DFT results

Cu2Sb2Se5, nanosheet by vdW-DF => N(E) within ~0.4 eV of EF 0.560 states/eV per atom
orthorhombic PdAuCu2Sn2 (space group No. 74) by OFR2 (remark: doubtful: it includes the strain energy of another functional's geometry) => mixing energy relative to PdCuSn and AuCuSn in the P4/nmm structure 3.419 meV atom⁻¹
CaSO4 (space group P6422), neutral S interstitial, 54-atom cell, from the pure elements by GGA-PBEsol (remark: doubtful: the cell isn't fully relaxed) => formation energy 2.64 eV
tetragonal BaSr2GaO4F (space group No. 140), Cd dopant on a Ga site (Cd(Ga)), 1 in 4 by r2SCAN meta-GGA => a 6.904 angstrom, c-axis length 11.67 angstrom, average distance from the dopant site to its 4 nearest neighbors 2.085 angstrom, per-atom volume change ΔV/V0 2.106 %